Calculated properties

## Al5Ge3 in #1
PBEsol results
compression modulus: 56 GPa

## Zn2Cu4Y in #139
PET-OMat-S (machine-learned potential) results
compression modulus: 102 GPa

## IrAlF6 in #148
vdW-DF-C09 results
compression modulus: 76 GPa

## rock-salt SbAl in Fm-3m
PBEsol results
compression modulus: 69 GPa
expt.: SbAl (F-43m): bulk modulus = 59.2 GPa

## Fe3Ni2 in C2/m
r2SCAN results
compression modulus: 188 GPa
expt.: Fe0.60Ni0.40 (alloy, Fm-3m): bulk modulus = 129 GPa (paramagnetic-state modulus)

## HfYSbO6 in #149
PBEsol results
compression modulus: 151 GPa

## Mg2CdZnTe3Se in Pmm2
PBEsol results
compression modulus: 42 GPa

## B1 CdSe
r2SCAN results
compression modulus: 71 GPa
expt.: bulk modulus = 74 GPa (6-coordinate, high-pressure phase)

## VCa2O3 in #12
PBEsol results
compression modulus: 142 GPa

## TaCu3S2Te2 in #35
PET-OMat-S (machine-learned potential) results
compression modulus: 34 GPa

## ordered In0.2Al0.8N in #44
PET-OMAD-S (machine-learned potential) results
compression modulus: 180 GPa

## ZrTeS4 in #10
PET-MAD-S 1.6+D3(BJ) (machine-learned potential) results
compression modulus: 32 GPa

## Sr2PdPtGe6 in Amm2
PBEsol results
compression modulus: 86 GPa

## Sn2GeSi6C in #8
PET-MAD-S 1.6 (machine-learned potential) results
compression modulus: 82 GPa

## CuAg2SbSe4 in #82
PET-MAD-S 1.6 (machine-learned potential) results
compression modulus: 51 GPa

## In2Zn2LuY3 in #115
PBEsol results
compression modulus: 68 GPa